Relaxed structures from a DFT study of the reaction Ge-H* + ZrCp(NMe2)3 → Ge-Zr(C5H5)(NMe2)2* + HNMe2 (ligand exchange on a hydrogen-ended surface) on Ge(100)-(2×1), with one H on each dimer atom

They can include metastable forms and reference structures, such as a clean host or a free molecule. Learned potentials proposed many of the starting structures, and made any amorphous part.

A slab (C11Ge56H47N3Zr), relaxed in r2SCAN+rVV10 with the first 32 atoms held:
118
Lattice="11.3135 0 0 0 11.3135 0 0 0 30" pbc="T T F"
H 3.677 0.849 6.007
H 9.331 0.846 6
H 4.808 1.98 6.007
H 10.467 1.982 6
H 0.846 3.674 6
H 6.505 3.677 6.007
H 1.982 4.811 6
H 7.637 4.808 6.007
H 3.674 6.503 6
H 9.334 6.505 6.007
H 4.811 7.639 6
H 10.465 7.637 6.007
H 0.849 9.334 6.007
H 6.503 9.331 6
H 1.98 10.465 6.007
H 7.639 10.467 6
Ge 2.828 0 6.937
Ge 8.485 0 6.937
Ge 0 2.828 6.937
Ge 5.657 2.828 6.937
Ge 2.828 5.657 6.937
Ge 8.485 5.657 6.937
Ge 0 8.485 6.937
Ge 5.657 8.485 6.937
Ge 1.414 1.414 8.352
Ge 7.071 1.414 8.352
Ge 4.243 4.243 8.352
Ge 9.899 4.243 8.352
Ge 1.414 7.071 8.352
Ge 7.071 7.071 8.352
Ge 4.243 9.899 8.352
Ge 9.899 9.899 8.352
Ge 11.288 0.021 9.755
Ge 2.809 2.849 9.758
Ge 8.506 2.805 9.759
Ge 0.021 5.635 9.758
Ge 5.635 5.677 9.756
Ge 2.852 8.463 9.757
Ge 8.463 8.511 9.758
Ge 5.68 11.291 9.759
Ge 4.245 1.413 11.087
Ge 7.068 4.242 11.084
Ge 9.9 7.077 11.081
Ge 1.411 9.9 11.078
Ge 1.413 4.239 11.249
Ge 9.891 1.404 11.254
Ge 4.251 7.074 11.25
Ge 7.076 9.905 11.259
Ge 2.821 0 12.44
Ge 8.477 5.668 12.437
Ge 0.001 8.49 12.445
Ge 5.664 2.822 12.454
Ge 11.307 2.818 12.699
Ge 2.833 5.658 12.697
Ge 5.665 8.491 12.715
Ge 8.485 11.31 12.739
Ge 1.482 1.325 13.999
Ge 6.988 1.499 14.038
Ge 4.321 4.166 13.989
Ge 9.812 4.321 13.968
Ge 7.163 7 14.015
Ge 1.346 7.153 13.985
Ge 9.989 9.806 14.024
Ge 4.155 9.982 13.992
Ge 3.336 2.315 15.245
Ge 10.81 6.154 15.224
Ge 5.085 0.544 15.256
Ge 7.956 3.393 15.26
Ge 6.176 5.137 15.251
Ge 9.051 7.925 15.281
Ge 2.311 9.003 15.263
Ge 0.548 10.766 15.273
H 9.086 0.426 16.537
H 11.221 5.728 16.642
H 5.384 0.163 16.713
H 2.964 2.689 16.691
H 8.362 3.088 16.711
H 5.781 5.499 16.693
H 8.715 8.268 16.746
H 2.7 8.623 16.702
H 0.19 11.136 16.721
H 7.766 10.587 16.781
C 8.294 0.111 17.24
H 6.214 9.011 17.199
H 7.591 0.955 17.314
H 11.227 8.004 17.738
C 6.223 8.834 18.265
H 10.456 1.111 18.35
H 9.72 6.019 18.378
H 6.954 6.74 18.4
N 8.845 11.067 18.523
C 11.064 8.359 18.77
H 11.135 9.449 18.753
C 6.603 7.631 18.899
C 9.636 0.857 19.04
H 5.513 10.773 19.102
H 9.031 1.771 19.16
N 9.781 7.929 19.296
C 5.847 9.759 19.268
C 9.706 6.488 19.375
H 0.581 7.972 19.378
Zr 8.366 9.388 19.657
H 10.561 6.078 19.931
H 8.797 6.169 19.885
H 10.072 0.604 20.007
C 6.458 7.806 20.293
C 5.99 9.122 20.523
H 6.68 7.073 21.056
H 7.63 0.298 21.372
H 5.784 9.561 21.487
N 8.976 10.001 21.523
H 10.366 8.519 22.008
C 8.294 11.137 22.104
H 9.007 0.593 22.437
C 9.859 9.365 22.474
H 10.624 10.066 22.84
H 7.684 10.857 22.977
H 9.315 8.997 23.358

A slab (C11Ge56H47N3Zr), relaxed in r2SCAN+rVV10 with the first 32 atoms held:
118
Lattice="11.3135 0 0 0 11.3135 0 0 0 30" pbc="T T F"
H 3.677 0.849 6.007
H 9.331 0.846 6
H 4.808 1.98 6.007
H 10.467 1.982 6
H 0.846 3.674 6
H 6.505 3.677 6.007
H 1.982 4.811 6
H 7.637 4.808 6.007
H 3.674 6.503 6
H 9.334 6.505 6.007
H 4.811 7.639 6
H 10.465 7.637 6.007
H 0.849 9.334 6.007
H 6.503 9.331 6
H 1.98 10.465 6.007
H 7.639 10.467 6
Ge 2.828 0 6.937
Ge 8.485 0 6.937
Ge 0 2.828 6.937
Ge 5.657 2.828 6.937
Ge 2.828 5.657 6.937
Ge 8.485 5.657 6.937
Ge 0 8.485 6.937
Ge 5.657 8.485 6.937
Ge 1.414 1.414 8.352
Ge 7.071 1.414 8.352
Ge 4.243 4.243 8.352
Ge 9.899 4.243 8.352
Ge 1.414 7.071 8.352
Ge 7.071 7.071 8.352
Ge 4.243 9.899 8.352
Ge 9.899 9.899 8.352
Ge 11.292 0.02 9.758
Ge 8.507 2.804 9.756
Ge 2.805 2.852 9.757
Ge 0.021 5.638 9.758
Ge 5.633 5.681 9.757
Ge 2.849 8.464 9.758
Ge 8.465 8.506 9.759
Ge 5.681 11.29 9.758
Ge 4.243 1.414 11.078
Ge 7.071 4.242 11.077
Ge 9.901 7.073 11.09
Ge 1.412 9.897 11.087
Ge 9.896 1.409 11.252
Ge 1.414 4.247 11.252
Ge 4.243 7.077 11.254
Ge 7.072 9.897 11.256
Ge 5.655 2.831 12.436
Ge 8.483 5.653 12.441
Ge 2.833 11.312 12.44
Ge 11.311 8.489 12.459
Ge 11.309 2.828 12.702
Ge 2.827 5.666 12.712
Ge 5.66 8.485 12.72
Ge 8.486 11.307 12.72
Ge 1.493 1.334 13.983
Ge 6.982 1.497 13.993
Ge 4.327 4.169 13.991
Ge 9.817 4.321 13.995
Ge 7.163 6.987 14.002
Ge 1.332 7.155 14.015
Ge 9.974 9.809 14.027
Ge 4.163 9.986 14.008
Ge 3.344 2.315 15.241
Ge 5.108 0.557 15.252
Ge 7.955 3.35 15.252
Ge 6.191 5.123 15.258
Ge 10.778 6.179 15.261
Ge 9.013 7.937 15.284
Ge 2.301 9.025 15.27
Ge 0.536 10.796 15.26
H 5.458 0.227 16.709
H 2.966 2.69 16.686
H 8.343 2.937 16.683
H 5.799 5.499 16.7
H 11.155 5.783 16.701
H 8.624 8.264 16.736
H 2.693 8.657 16.714
H 6.317 9.029 16.696
H 0.184 11.22 16.696
H 8.009 10.786 17.272
H 0.213 8.231 17.596
C 6.182 8.863 17.78
H 5.928 7.812 17.927
H 10.311 9.477 17.909
H 5.322 9.479 18.086
H 7.622 4.671 18.163
C 7.755 10.582 18.327
C 10.996 8.779 18.393
H 9.157 5.474 18.522
N 7.377 9.201 18.517
H 6.948 11.279 18.605
H 0.444 9.367 18.932
H 8.636 10.837 18.926
C 8.231 5.104 18.968
H 0.404 6.335 19.206
N 10.281 7.88 19.263
H 5.624 5.28 19.357
N 7.512 6.172 19.636
H 8.481 4.281 19.658
C 11.173 6.958 19.932
Zr 8.336 8.036 19.932
C 6.255 5.685 20.161
H 0.61 7.476 20.55
H 10.615 6.277 20.583
H 5.694 6.484 20.648
H 6.402 4.876 20.894
H 7.306 10.771 21.257
C 7.686 9.839 21.646
H 9.886 10.189 21.743
H 5.837 8.628 21.896
C 9.042 9.533 21.902
C 6.911 8.704 21.982
C 7.788 7.697 22.445
C 9.104 8.207 22.395
H 10.002 7.681 22.682
H 7.503 6.708 22.771

A slab (C11Ge56H47N3Zr), relaxed in r2SCAN+rVV10 with the first 32 atoms held:
118
Lattice="11.3135 0 0 0 11.3135 0 0 0 30" pbc="T T F"
H 3.677 0.849 6.007
H 9.331 0.846 6
H 4.808 1.98 6.007
H 10.467 1.982 6
H 0.846 3.674 6
H 6.505 3.677 6.007
H 1.982 4.811 6
H 7.637 4.808 6.007
H 3.674 6.503 6
H 9.334 6.505 6.007
H 4.811 7.639 6
H 10.465 7.637 6.007
H 0.849 9.334 6.007
H 6.503 9.331 6
H 1.98 10.465 6.007
H 7.639 10.467 6
Ge 2.828 0 6.937
Ge 8.485 0 6.937
Ge 0 2.828 6.937
Ge 5.657 2.828 6.937
Ge 2.828 5.657 6.937
Ge 8.485 5.657 6.937
Ge 0 8.485 6.937
Ge 5.657 8.485 6.937
Ge 1.414 1.414 8.352
Ge 7.071 1.414 8.352
Ge 4.243 4.243 8.352
Ge 9.899 4.243 8.352
Ge 1.414 7.071 8.352
Ge 7.071 7.071 8.352
Ge 4.243 9.899 8.352
Ge 9.899 9.899 8.352
Ge 11.291 0.023 9.756
Ge 2.807 2.85 9.759
Ge 8.508 2.806 9.758
Ge 0.021 5.635 9.758
Ge 5.635 5.678 9.756
Ge 2.85 8.462 9.758
Ge 8.462 8.508 9.758
Ge 5.679 11.291 9.758
Ge 4.244 1.413 11.084
Ge 7.071 4.243 11.081
Ge 9.897 7.073 11.083
Ge 1.412 9.899 11.081
Ge 9.902 1.415 11.255
Ge 1.413 4.242 11.253
Ge 4.242 7.067 11.252
Ge 7.071 9.901 11.255
Ge 5.66 2.829 12.444
Ge 8.484 5.656 12.444
Ge 11.308 8.49 12.443
Ge 2.827 11.311 12.442
Ge 8.489 0.002 12.715
Ge 0.002 2.829 12.718
Ge 2.826 5.654 12.713
Ge 5.656 8.482 12.709
Ge 1.501 1.329 14.005
Ge 6.995 1.501 14.002
Ge 4.323 4.154 14.002
Ge 9.816 4.329 14.004
Ge 7.155 6.992 14
Ge 1.328 7.156 13.993
Ge 9.978 9.818 14.008
Ge 4.155 9.972 13.996
Ge 5.138 0.514 15.244
Ge 3.371 2.284 15.266
Ge 7.954 3.368 15.268
Ge 6.183 5.128 15.255
Ge 10.78 6.197 15.258
Ge 9.008 7.96 15.267
Ge 2.29 9.01 15.26
Ge 0.534 10.78 15.261
H 5.552 0.097 16.663
H 2.998 2.659 16.712
H 8.335 3.013 16.715
H 5.788 5.503 16.696
H 11.177 5.813 16.695
H 8.6 8.351 16.698
H 2.65 8.626 16.703
H 0.182 11.162 16.709
H 8.236 0.257 16.76
H 5.343 8.445 17.16
H 9.161 10.317 17.607
C 8.632 11.262 17.744
H 9.369 0.712 18.041
H 6.481 1.524 18.143
H 9.296 6.514 18.146
H 7.538 6.398 18.208
C 5.092 8.532 18.209
H 4.363 10.634 18.375
N 7.594 11.124 18.735
C 8.419 6.658 18.794
C 4.581 9.689 18.849
C 6.964 1.081 19.029
H 5.585 6.518 19.021
H 10.409 8.426 19.01
C 5.228 7.521 19.187
N 8.348 8.018 19.273
H 7.698 1.815 19.395
H 8.513 5.935 19.619
Zr 6.916 9.441 19.731
H 6.2 0.968 19.805
C 9.641 8.431 19.799
C 4.42 9.391 20.223
H 9.603 9.449 20.203
C 4.818 8.049 20.427
H 9.988 7.77 20.607
H 4.064 10.072 20.982
H 8.711 0.09 21.091
H 4.813 7.515 21.366
N 7.188 10.075 21.701
C 8.218 11.056 22.001
H 7.793 0.623 22.508
H 5.729 8.975 22.747
H 8.989 10.642 22.67
C 6.518 9.703 22.927
H 6.064 10.579 23.419
H 7.218 9.262 23.653

A slab (C11Ge56H47N3Zr), relaxed in r2SCAN+rVV10 with the first 32 atoms held:
118
Lattice="11.3135 0 0 0 11.3135 0 0 0 30" pbc="T T F"
H 3.677 0.848 6.007
H 9.331 0.846 6
H 4.808 1.98 6.007
H 10.467 1.982 6
H 0.846 3.674 6
H 6.505 3.677 6.007
H 1.982 4.811 6
H 7.637 4.808 6.007
H 3.674 6.503 6
H 9.334 6.505 6.007
H 4.811 7.639 6
H 10.465 7.637 6.007
H 0.848 9.334 6.007
H 6.503 9.331 6
H 1.98 10.465 6.007
H 7.639 10.467 6
Ge 2.828 0 6.937
Ge 8.485 0 6.937
Ge 0 2.828 6.937
Ge 5.657 2.828 6.937
Ge 2.828 5.657 6.937
Ge 8.485 5.657 6.937
Ge 0 8.485 6.937
Ge 5.657 8.485 6.937
Ge 1.414 1.414 8.352
Ge 7.071 1.414 8.352
Ge 4.243 4.243 8.352
Ge 9.899 4.243 8.352
Ge 1.414 7.071 8.352
Ge 7.071 7.071 8.352
Ge 4.243 9.899 8.352
Ge 9.899 9.899 8.352
Ge 11.293 0.02 9.758
Ge 2.807 2.85 9.759
Ge 8.508 2.803 9.756
Ge 0.023 5.636 9.758
Ge 5.633 5.682 9.757
Ge 2.848 8.464 9.758
Ge 8.462 8.507 9.759
Ge 5.679 11.291 9.758
Ge 4.242 1.411 11.086
Ge 7.07 4.24 11.074
Ge 9.902 7.073 11.083
Ge 1.414 9.9 11.089
Ge 9.898 1.41 11.252
Ge 1.416 4.245 11.252
Ge 4.241 7.075 11.254
Ge 7.068 9.899 11.256
Ge 5.655 2.833 12.44
Ge 8.486 5.65 12.431
Ge 11.307 8.491 12.452
Ge 2.834 11.308 12.453
Ge 0.001 2.826 12.704
Ge 2.828 5.662 12.714
Ge 5.652 8.487 12.719
Ge 8.484 11.309 12.716
Ge 1.495 1.332 13.996
Ge 6.988 1.5 13.993
Ge 4.326 4.167 14.001
Ge 9.82 4.32 13.989
Ge 7.158 6.983 13.983
Ge 1.329 7.159 14.004
Ge 9.97 9.812 14.021
Ge 4.16 9.98 14.027
Ge 6.203 5.123 15.246
Ge 10.776 6.184 15.247
Ge 5.124 0.552 15.26
Ge 3.353 2.307 15.254
Ge 7.961 3.356 15.252
Ge 8.998 7.938 15.267
Ge 2.282 9.021 15.277
Ge 0.524 10.794 15.266
H 5.513 8.434 16.64
H 5.513 0.228 16.712
H 2.978 2.682 16.7
H 8.335 2.984 16.7
H 5.859 5.505 16.691
H 11.169 5.784 16.681
H 8.585 8.238 16.719
H 2.633 8.641 16.726
H 0.164 11.193 16.708
H 10.757 8.727 17.547
H 6.633 9.428 17.581
H 4.319 6.613 17.735
C 5.723 8.825 17.653
H 8.996 10.466 17.758
H 4.893 9.501 17.911
H 9.441 5.371 18.396
N 5.866 7.759 18.617
C 10.557 8.433 18.593
H 6.863 4.717 18.685
C 4.643 6.998 18.715
H 10.765 7.368 18.676
C 8.953 10.164 18.819
N 9.202 8.74 18.977
H 3.816 7.62 19.095
H 11.285 8.982 19.211
H 7.971 10.441 19.211
C 8.864 5.462 19.305
H 4.758 6.148 19.39
H 9.704 10.762 19.356
C 7.505 5.11 19.458
Zr 7.594 7.668 19.76
C 9.331 5.957 20.549
C 7.126 5.401 20.789
H 10.328 6.315 20.757
H 4.959 8.973 20.961
H 6.147 5.256 21.222
N 7.025 8.934 21.289
C 8.258 5.92 21.465
C 5.689 9.283 21.711
H 9.024 9.106 21.915
H 5.587 10.37 21.854
C 8.015 9.364 22.253
H 7.986 10.455 22.397
H 8.289 6.239 22.496
H 5.418 8.809 22.669
H 7.863 8.903 23.242

A slab (C9Ge56H40N2Zr), relaxed in r2SCAN+rVV10 with the first 32 atoms held:
108
Lattice="11.3135 0 0 0 11.3135 0 0 0 30" pbc="T T F"
H 3.677 0.849 6.007
H 9.331 0.846 6
H 4.808 1.98 6.007
H 10.467 1.982 6
H 0.846 3.674 6
H 6.505 3.677 6.007
H 1.982 4.811 6
H 7.637 4.808 6.007
H 3.674 6.503 6
H 9.334 6.505 6.007
H 4.811 7.639 6
H 10.465 7.637 6.007
H 0.849 9.334 6.007
H 6.503 9.331 6
H 1.98 10.465 6.007
H 7.639 10.467 6
Ge 2.828 0 6.937
Ge 8.485 0 6.937
Ge 0 2.828 6.937
Ge 5.657 2.828 6.937
Ge 2.828 5.657 6.937
Ge 8.485 5.657 6.937
Ge 0 8.485 6.937
Ge 5.657 8.485 6.937
Ge 1.414 1.414 8.352
Ge 7.071 1.414 8.352
Ge 4.243 4.243 8.352
Ge 9.899 4.243 8.352
Ge 1.414 7.071 8.352
Ge 7.071 7.071 8.352
Ge 4.243 9.899 8.352
Ge 9.899 9.899 8.352
Ge 11.291 0.021 9.759
Ge 8.506 2.807 9.761
Ge 2.806 2.851 9.755
Ge 0.018 5.637 9.755
Ge 5.633 5.68 9.757
Ge 2.851 8.464 9.761
Ge 8.464 8.508 9.758
Ge 5.684 11.286 9.754
Ge 4.246 1.409 11.071
Ge 7.072 4.25 11.085
Ge 9.9 7.074 11.085
Ge 1.408 9.894 11.089
Ge 1.41 4.245 11.245
Ge 9.894 1.407 11.256
Ge 4.248 7.076 11.257
Ge 7.075 9.901 11.257
Ge 2.83 0.002 12.433
Ge 5.661 2.819 12.432
Ge 8.478 5.674 12.45
Ge 11.309 8.48 12.46
Ge 11.306 2.833 12.701
Ge 2.819 5.663 12.7
Ge 5.676 8.48 12.723
Ge 8.498 11.296 12.73
Ge 1.488 1.332 13.982
Ge 6.995 1.495 14.002
Ge 4.318 4.16 13.965
Ge 9.818 4.341 13.986
Ge 7.203 7.029 14.041
Ge 1.321 7.139 14.015
Ge 9.95 9.758 14.038
Ge 4.163 9.98 13.987
Ge 5.102 0.551 15.235
Ge 3.342 2.314 15.235
Ge 7.947 3.384 15.234
Ge 6.175 5.131 15.212
Ge 2.302 9.017 15.244
Ge 0.527 10.773 15.228
Ge 10.739 6.211 15.265
Ge 8.965 8 15.485
H 5.45 0.205 16.697
H 2.978 2.688 16.686
H 8.307 3.065 16.699
H 5.756 5.409 16.668
H 11.175 5.71 16.659
H 2.7 8.668 16.694
H 0.213 11.156 16.686
H 9.177 0.743 16.789
H 7.896 10.858 16.851
H 5.924 7.723 16.993
C 8.557 0.158 17.484
H 7.92 0.858 18.046
H 0.737 7.358 18.005
C 6.331 7.927 17.972
H 0.05 8.983 17.996
Zr 8.741 8.707 18.207
H 5.9 10.096 18.234
N 9.373 10.64 18.342
H 7.126 5.948 18.609
C 0.168 8.077 18.605
C 6.304 9.178 18.636
H 10.899 0.742 18.659
C 6.944 6.988 18.836
N 10.187 7.527 18.998
C 10.219 0.09 19.225
H 10.937 5.578 19.187
H 0.773 8.349 19.482
C 10.348 6.31 19.755
H 10.824 10.739 19.843
H 9.627 0.735 19.891
C 6.918 9.021 19.896
H 9.382 5.86 19.979
C 7.315 7.665 20.018
H 7.062 9.796 20.635
H 10.878 6.492 20.7
H 7.816 7.234 20.871

A slab (C9Ge56H40N2Zr), relaxed in r2SCAN+rVV10 with the first 32 atoms held:
108
Lattice="11.3135 0 0 0 11.3135 0 0 0 30" pbc="T T F"
H 3.677 0.849 6.007
H 9.331 0.846 6
H 4.808 1.98 6.007
H 10.467 1.982 6
H 0.846 3.674 6
H 6.505 3.677 6.007
H 1.982 4.811 6
H 7.637 4.808 6.007
H 3.674 6.503 6
H 9.334 6.505 6.007
H 4.811 7.639 6
H 10.465 7.637 6.007
H 0.849 9.334 6.007
H 6.503 9.331 6
H 1.98 10.465 6.007
H 7.639 10.467 6
Ge 2.828 0 6.937
Ge 8.485 0 6.937
Ge 0 2.828 6.937
Ge 5.657 2.828 6.937
Ge 2.828 5.657 6.937
Ge 8.485 5.657 6.937
Ge 0 8.485 6.937
Ge 5.657 8.485 6.937
Ge 1.414 1.414 8.352
Ge 7.071 1.414 8.352
Ge 4.243 4.243 8.352
Ge 9.899 4.243 8.352
Ge 1.414 7.071 8.352
Ge 7.071 7.071 8.352
Ge 4.243 9.899 8.352
Ge 9.899 9.899 8.352
Ge 11.291 0.023 9.757
Ge 2.807 2.849 9.756
Ge 8.507 2.802 9.761
Ge 0.021 5.639 9.756
Ge 5.636 5.68 9.757
Ge 2.848 8.464 9.764
Ge 8.46 8.508 9.758
Ge 5.684 11.288 9.757
Ge 4.249 1.412 11.078
Ge 7.074 4.247 11.083
Ge 9.896 7.073 11.083
Ge 1.402 9.898 11.09
Ge 1.415 4.246 11.244
Ge 9.894 1.401 11.26
Ge 4.253 7.077 11.256
Ge 7.07 9.896 11.261
Ge 5.656 2.834 12.44
Ge 8.491 5.656 12.447
Ge 2.836 11.308 12.435
Ge 11.282 8.5 12.457
Ge 11.312 2.832 12.696
Ge 2.831 5.663 12.699
Ge 5.677 8.472 12.734
Ge 8.49 11.289 12.735
Ge 1.496 1.337 13.969
Ge 6.99 1.496 13.99
Ge 4.327 4.173 13.996
Ge 9.832 4.329 13.997
Ge 7.223 7.013 14.028
Ge 1.318 7.153 13.969
Ge 4.162 9.978 14.007
Ge 9.928 9.761 14.074
Ge 5.11 0.559 15.24
Ge 3.342 2.314 15.24
Ge 7.962 3.357 15.244
Ge 6.208 5.132 15.237
Ge 10.776 6.213 15.243
Ge 2.262 9.021 15.227
Ge 0.52 10.797 15.221
Ge 8.974 7.965 15.512
H 5.013 7.853 16.412
H 11.298 5.743 16.619
H 6.288 9.058 16.6
H 5.479 0.223 16.695
H 2.965 2.676 16.69
H 8.327 2.981 16.698
H 5.858 5.467 16.704
H 2.563 8.638 16.691
H 0.27 11.21 16.683
C 5.476 8.533 17.142
H 4.745 9.304 17.415
H 9.32 0.346 17.669
H 9.404 5.35 17.91
H 10.041 10.094 18.01
Zr 7.956 8.236 18.167
N 5.99 7.827 18.298
H 4.459 6.388 18.433
C 9.322 10.831 18.39
H 6.961 0.757 18.482
H 11.001 7.419 18.515
N 8.004 10.243 18.516
C 9.234 6.072 18.695
C 4.958 7.155 19.043
C 10.077 7.169 19.016
C 7.051 11.162 19.093
H 6.067 10.697 19.163
H 9.703 11.214 19.349
H 4.185 7.865 19.369
H 7.306 5.406 19.559
C 8.135 6.098 19.572
H 5.377 6.676 19.927
H 7.358 0.162 20.102
C 9.495 7.867 20.097
C 8.279 7.218 20.429
H 9.889 8.753 20.571
H 7.592 7.521 21.205

A slab (C9Ge56H40N2Zr), relaxed in r2SCAN+rVV10 with the first 32 atoms held:
108
Lattice="11.3135 0 0 0 11.3135 0 0 0 30" pbc="T T F"
H 3.677 0.849 6.007
H 9.331 0.846 6
H 4.808 1.98 6.007
H 10.467 1.982 6
H 0.846 3.674 6
H 6.505 3.677 6.007
H 1.982 4.811 6
H 7.637 4.808 6.007
H 3.674 6.503 6
H 9.334 6.505 6.007
H 4.811 7.639 6
H 10.465 7.637 6.007
H 0.849 9.334 6.007
H 6.503 9.331 6
H 1.98 10.465 6.007
H 7.639 10.467 6
Ge 2.828 0 6.937
Ge 8.485 0 6.937
Ge 0 2.828 6.937
Ge 5.657 2.828 6.937
Ge 2.828 5.657 6.937
Ge 8.485 5.657 6.937
Ge 0 8.485 6.937
Ge 5.657 8.485 6.937
Ge 1.414 1.414 8.352
Ge 7.071 1.414 8.352
Ge 4.243 4.243 8.352
Ge 9.899 4.243 8.352
Ge 1.414 7.071 8.352
Ge 7.071 7.071 8.352
Ge 4.243 9.899 8.352
Ge 9.899 9.899 8.352
Ge 11.291 0.021 9.757
Ge 8.506 2.807 9.762
Ge 2.802 2.853 9.753
Ge 0.017 5.638 9.755
Ge 5.637 5.681 9.758
Ge 2.852 8.464 9.762
Ge 8.464 8.504 9.76
Ge 5.684 11.285 9.754
Ge 4.242 1.411 11.063
Ge 7.078 4.256 11.089
Ge 9.897 7.068 11.091
Ge 1.406 9.894 11.087
Ge 1.409 4.249 11.245
Ge 9.892 1.404 11.255
Ge 4.257 7.08 11.258
Ge 7.071 9.892 11.257
Ge 2.832 0.001 12.428
Ge 5.652 2.827 12.417
Ge 8.488 5.667 12.472
Ge 11.302 8.484 12.457
Ge 11.303 2.833 12.696
Ge 2.825 5.672 12.694
Ge 5.68 8.477 12.742
Ge 8.491 11.288 12.722
Ge 1.488 1.337 13.965
Ge 6.98 1.49 13.97
Ge 4.318 4.168 13.96
Ge 9.831 4.327 14.013
Ge 1.329 7.151 14
Ge 9.945 9.76 14.042
Ge 4.161 9.991 13.998
Ge 7.219 7.025 14.068
Ge 5.095 0.576 15.231
Ge 3.332 2.326 15.221
Ge 7.945 3.341 15.23
Ge 6.183 5.117 15.22
Ge 2.291 9.03 15.247
Ge 0.512 10.796 15.22
Ge 10.775 6.208 15.268
Ge 9.001 7.995 15.506
H 6.187 9.252 16.628
H 5.437 0.266 16.697
H 2.965 2.7 16.67
H 8.28 2.92 16.676
H 5.759 5.401 16.678
H 11.247 5.759 16.672
H 2.686 8.657 16.692
H 0.15 11.233 16.653
H 7.906 5.67 17.75
C 6.455 9.145 17.668
H 0.769 9.612 18.044
H 9.262 4.598 18.051
H 5.843 7.05 18.107
H 0.039 8.015 18.184
H 7.316 11.131 18.175
Zr 8.756 8.256 18.309
C 8.609 5.341 18.527
C 6.263 7.983 18.456
C 7.03 10.138 18.491
C 0.134 8.991 18.683
H 10.906 0.255 18.88
N 10.142 9.611 18.891
N 9.375 6.454 19.045
H 8.023 4.832 19.309
C 10.27 10.916 19.493
H 9.297 0.079 19.595
H 0.66 8.825 19.634
H 11.058 5.348 19.66
C 6.726 8.253 19.762
C 7.212 9.585 19.78
C 10.309 6.043 20.064
H 10.834 6.904 20.478
H 10.733 10.851 20.488
H 6.72 7.565 20.595
H 7.641 10.085 20.635
H 9.798 5.527 20.891

A slab (C9Ge56H40N2Zr), relaxed in r2SCAN+rVV10 with the first 32 atoms held:
108
Lattice="11.3135 0 0 0 11.3135 0 0 0 30" pbc="T T F"
H 3.677 0.848 6.007
H 9.331 0.846 6
H 4.808 1.98 6.007
H 10.467 1.982 6
H 0.846 3.674 6
H 6.505 3.677 6.007
H 1.982 4.811 6
H 7.637 4.808 6.007
H 3.674 6.503 6
H 9.334 6.505 6.007
H 4.811 7.639 6
H 10.465 7.637 6.007
H 0.848 9.334 6.007
H 6.503 9.331 6
H 1.98 10.465 6.007
H 7.639 10.467 6
Ge 2.828 0 6.937
Ge 8.485 0 6.937
Ge 0 2.828 6.937
Ge 5.657 2.828 6.937
Ge 2.828 5.657 6.937
Ge 8.485 5.657 6.937
Ge 0 8.485 6.937
Ge 5.657 8.485 6.937
Ge 1.414 1.414 8.352
Ge 7.071 1.414 8.352
Ge 4.243 4.243 8.352
Ge 9.899 4.243 8.352
Ge 1.414 7.071 8.352
Ge 7.071 7.071 8.352
Ge 4.243 9.899 8.352
Ge 9.899 9.899 8.352
Ge 11.291 0.02 9.76
Ge 8.506 2.807 9.761
Ge 2.806 2.851 9.755
Ge 0.018 5.638 9.755
Ge 5.633 5.68 9.758
Ge 2.851 8.464 9.761
Ge 8.464 8.508 9.759
Ge 5.684 11.286 9.755
Ge 4.246 1.409 11.071
Ge 7.072 4.25 11.086
Ge 9.9 7.074 11.086
Ge 1.408 9.893 11.09
Ge 1.41 4.244 11.245
Ge 9.894 1.407 11.256
Ge 4.248 7.076 11.258
Ge 7.075 9.901 11.258
Ge 2.83 0.001 12.434
Ge 5.66 2.82 12.432
Ge 8.477 5.675 12.45
Ge 11.308 8.48 12.461
Ge 11.306 2.833 12.702
Ge 2.818 5.663 12.701
Ge 5.676 8.48 12.724
Ge 8.498 11.295 12.73
Ge 1.488 1.331 13.983
Ge 6.995 1.495 14.001
Ge 4.317 4.16 13.965
Ge 9.817 4.341 13.986
Ge 7.203 7.029 14.043
Ge 1.321 7.139 14.015
Ge 9.95 9.758 14.039
Ge 4.163 9.98 13.989
Ge 5.103 0.552 15.235
Ge 3.342 2.314 15.236
Ge 7.946 3.384 15.235
Ge 6.175 5.131 15.212
Ge 2.302 9.016 15.245
Ge 0.527 10.773 15.23
Ge 10.738 6.211 15.264
Ge 8.964 8.002 15.488
H 5.452 0.208 16.697
H 2.978 2.687 16.687
H 8.305 3.065 16.7
H 5.755 5.408 16.667
H 11.175 5.706 16.657
H 2.697 8.667 16.696
H 0.215 11.156 16.688
H 9.215 0.774 16.835
H 7.914 10.91 16.87
H 5.932 7.727 16.983
C 8.586 0.182 17.516
H 0.73 7.326 18.008
C 6.333 7.931 17.964
H 0.049 8.954 18.002
H 7.964 0.88 18.097
Zr 8.747 8.699 18.214
H 5.918 10.104 18.214
N 9.39 10.63 18.352
H 7.108 5.947 18.613
C 0.163 8.046 18.611
C 6.312 9.184 18.622
H 10.951 0.689 18.692
C 6.934 6.99 18.834
N 10.179 7.503 19.002
C 10.253 0.046 19.247
H 10.908 5.544 19.184
H 0.769 8.314 19.487
C 10.332 6.282 19.756
H 9.676 0.697 19.921
C 6.918 9.028 19.887
H 10.84 10.672 19.858
H 9.362 5.845 19.987
C 7.304 7.669 20.016
H 7.062 9.804 20.624
H 10.87 6.458 20.698
H 7.796 7.237 20.874
